Simulation summary

* LiTlZnF4 in P21/m: DFT (r2SCAN) electron effective mass at 3° from [101] 0.61 m_e, effective electron mass in the b direction 0.64 m_e, electron effective mass at 19° from [10−1] 0.91 m_e
* C17H15BrO3S in P-1: r²SCAN+rVV10 electron effective mass at 2° from [10−1] 3.8 m_e, electron effective mass at 8° from the b axis 22 m_e, electron effective mass at 22° from [1−11] 37 m_e
* β-KrF2 in P42/mnm: r²SCAN+rVV10 in-plane electron effective mass m*ab 0.85 m_e, me* along c 12 m_e
* K2SrCeTe4 in P2/m: r²SCAN+rVV10 effective electron mass in the b direction 11 m_e